First-principles data

Nd2S2Te [P-3m1]
functional: HSEsol
magnetic moment per atom: 1.2 Bohr magnetons per atom